Compound & Symmetry & Method & Result \\
\hline
orthorhombic Zn$_{2}$Sr$_{4}$LaBa$_{3}$ & Amm2, orthorhombic & r2SCAN meta-GGA & density ρ 3.708 g cm⁻³; average nearest-neighbor distance 3.658 Å; cell parameter a 5.810 Å; unit cell dimension b 5.813 Å; c 27.37 Å; average nearest-neighbor distance around Ba (CN = 13) 3.999 Å \\
AlGa3Ge4Se4 & Pm & r²SCAN+D3(BJ) & density ρ 4.840 g cm⁻³; average nearest-neighbor distance 2.429 Å; cell parameter a 6.685 Å; unit cell dimension b 3.865 Å; c 11.41 Å; conventional-cell β 101.2 degrees \\
tetragonal Ag$_{4}$Ca$_{2}$Ba$_{2}$Te$_{3}$SF$_{4}$ & I4mm, tetragonal & HSE06 hybrid DFT & density ρ 5.948 g cm⁻³; average nearest-neighbor distance 2.623 Å; cell parameter a 6.091 Å; c 19.22 Å; average nearest-neighbor distance around Te (CN = 4) 2.886 Å; average nearest-neighbor distance around S (CN = 4) 2.678 Å \\
Hf3Ti3Ni4Zn2 & I4/mmm & r2SCAN meta-GGA & density ρ 9.508 g cm⁻³; average nearest-neighbor distance 2.678 Å; cell parameter a 4.380 Å; c 19.02 Å; average nearest-neighbor distance around Ti (CN = 14) 2.883 Å; average nearest-neighbor distance around Hf (CN = 14) 2.883 Å \\